Simulation summary

r2SCAN gives Ag<sub>8</sub>Zn<sub>3</sub>Sc<sub>4</sub>VF<sub>28</sub> [No. 2] (remark: the magnetic order is undecided) a magnetic moment of 0.06 μB/atom.